DFT results

When a Hf atom (in C3H9HfO3; bonded to 3 O, and to 4 N of the surface) of the adsorbed product of the step N-H* + Hf(OMe)4 → N-Hf(OMe)3* + MeOH on β-Si$_3$N$_4$ (0001) with surface densities of 6.0 nm⁻² for NH$_2$ and 6.0 nm⁻² for NH (adsorbate coverage of 0.67 per nm²) is calculated with r2SCAN on r2SCAN+rVV10 geometries (remark: the product may have lower forms), the ground-state q$_{Bader}$(Hf) is 2.57 e, the Hf Bader charge (core-hole state, incl. hole charge) is 2.65 e and the change in adsorbate Bader electron population from the ground state to the core-hole state (overestimates electron transfer) is 0.46.

When a surface Hf atom (bonded to 3 O and 4 F, and to I of the adsorbate; 1.9 Å below the adsorbate-free surface's top heavy atom) beside reacted HfI4 (split into HfI3 (on F) and I (on Hf)) on monoclinic HfO$_2$ (-111) surface after fluorination (18.3 × 10¹⁴ F atoms/cm²) (adsorbate coverage of 0.76 per nm²) is calculated with r2SCAN on r2SCAN+rVV10 geometries (remark: the surface is metastable, as it has a lower form; other products may be lower), the ground-state q$_{Bader}$(Hf) is 2.58 e.